Calculated properties

With HSE06, we obtain for B-doped wurtzite GaN with B on 2.08% of cation sites (σ = 0, single SQS configuration, Ga$_{47}$BN$_{48}$) (remark: not checked against measurements) a static k value perpendicular to the c-axis at fixed strain of 9.33 and a c-axis static dielectric constant, strain-clamped of 10.32.